According to HSE06-D3(BJ), the band of the Si-N stretch of NH2 bonded to Si (2 modes per cell) at the reacting site before the step N-H* + SiMe3Cl → N-SiMe2Cl* + CH4 on β-phase Si3N4 (0001) surface with areal densities of 6.0 NH2/nm² and 6.0 NH/nm² (A_cell = 1.5 nm²) has a mean length of the stretching bonds of 1.724 Å.

At the GGA-PBEsol level, the band of the C-H stretch of CH3 bonded to N (the higher in wavenumber of 2 such; 2 modes per cell) at the reacting site before the step SiMe3* → SiMe2* + Me* (earlier: SiMe3(NMe2) dissociates at its bond to NMe2) on clean Ru(0001) (A_cell = 1.0 nm²) shows a mean length of the stretching bonds of 1.110 Å.

According to rev-vdW-DF2, the band of the C-H stretch of CH bonded to two C and Ru (5 modes per cell) at the reacting site before the step O-Ru(C5H5)* + HCOOH → O-Ru(O2CH)* + CpH (earlier: RuCp2 binds at O-H and loses Cp as CpH) on α-cristobalite SiO2(101) with a single-silanol density of 4.9 nm⁻² (A_cell = 1.6 nm²) has a mean length of the stretching bonds of 1.090 Å.

According to r2SCAN+rVV10, the band of the symmetric Co-C stretch of CH bonded to two C and Co (one mode per cell) at the reacting site after the step CoCp(CO)2 → Co(C5H5)(CO)* + CO* on clean Mo(110) (A_cell = 1.1 nm²) (remark: the product may have lower forms) has a mean length of the stretching bonds of 2.073 Å, a Cartesian force constant between the bond's two atoms (along the bond) of 5.0 eV/Å² and a share of the named motion in the band of 62 %.

According to r2SCAN+rVV10, the band of the symmetric Ru-C stretch of CH bonded to two C and Ru (one mode per cell) at the reacting site after the step O-H* + RuCp2 → O-Ru(C5H5)* + CpH on hydroxylated monoclinic HfO2(-111) slab carrying 2.3 bridging and 2.3 terminal OH groups per square nanometer (A_cell = 1.3 nm²) (remark: the product may have lower forms) has a mean length of the stretching bonds of 2.138 Å, a Cartesian force constant between the bond's two atoms (along the bond) of 7.3 eV/Å² and a share of the named motion in the band of 77 %.

At the GGA-PBEsol level, the band of the antisymmetric C-H stretch of CH3 bonded to N (the 3rd highest in wavenumber of 3 such; 3 modes per cell) at the reacting site after the step Hf(NMe2)4 → Hf(NMe2)3* + NMe2* on bare Ir(111) (1.0 nm² cell) (remark: the product may have lower forms) shows a mean length of the stretching bonds of 1.113 Å.

At the GGA-PBEsol level, the band of the Mo-Cl stretch of Cl bonded to Mo (mixed with the skeletal bend at Mo bonded to three Cl and two O; the higher in wavenumber of 2 such; 2 modes per cell) at the reacting site after the step O-MoCl4* + H2O → O-MoCl3(OH)* + HCl (earlier: MoCl5 binds at O-H and loses Cl as HCl) on hydroxyl-covered (0001) face of alpha-Al2O3 with 15.3 bridged OH groups/nm² (A_cell = 1.4 nm²) (remark: the product may have lower forms) shows a mean length of the stretching bonds of 2.308 Å.

According to rev-vdW-DF2, the band of the C-C stretch of CH3 bonded to C (mixed with the rock of CH3 bonded to C; antisymmetric N-C stretch of CH2 bonded to C and N; the higher in wavenumber of 2 such; one mode per cell) at the reacting site before the step O-SiH2(NEt2)* + H2O → O-SiH2(OH)* + HNEt2 (earlier: SiH2(NEt2)2 binds at O-H and loses NEt2 as HNEt2) on amorphous InGaZnO4 surface with 6.9 OH groups per nm² (A_cell = 1.2 nm²) (remark: one small patch, and a learned potential made the glass) has a mean length of the stretching bonds of 1.526 Å.

According to GGA-PBEsol, the band of the symmetric Ge-H stretch of GeH3 bonded to Ge (2 modes per cell) at the reacting site after the step Ge2H6(g) → GeH3* + GeH3* (at two bonded surface atoms (bare Ge and bare Ge)) on otherwise H-covered Si(110) (1.3 nm² cell) (remark: the product may have lower forms) has a mean length of the stretching bonds of 1.539 Å.

According to GGA-PBEsol, the band of the antisymmetric C-H stretch of CH2 bonded to C and N (one mode per cell) at the reacting site after the step Si-H* + Hf(NEtMe)4 → Si-Hf(NEtMe)3* + HNEtMe on Si0.5Ge0.5(100)-(2×1):H (one H bonded to each dimer atom) (A_cell = 1.2 nm²) (remark: one random arrangement of the alloy; the product may have lower forms) has a mean length of the stretching bonds of 1.116 Å.

At the r2SCAN+rVV10 level, the band of the C-C stretch of CH3 bonded to C (mixed with the rock of CH3 bonded to C; the higher in wavenumber of 2 such; 2 modes per cell) at the reacting site after the step AsH2C(CH3)3(g) → AsHC(CH3)3* + H* (at two bonded surface atoms (bare Al and bare As)) on clean AlAs(110) (1.4 nm² cell) (remark: the product may have lower forms) shows a mean length of the stretching bonds of 1.524 Å, a Cartesian force constant between the bond's two atoms (along the bond) of 17.4 eV/Å² and a share of the named motion in the band of 51 %.

According to r2SCAN+rVV10, the band of the antisymmetric Rh-N stretch of NH bonded to N and two Rh (one mode per cell) at the reacting site after the step N2H4 → NHNH2* + H* (N2H4 dissociates at a bond to H) on clean Rh(111) (A_cell = 1.0 nm²) (remark: the product may have lower forms) has a mean length of the stretching bonds of 2.062 Å, a Cartesian force constant between the bond's two atoms (along the bond) of 6.7 eV/Å² and a share of the named motion in the band of 66 %.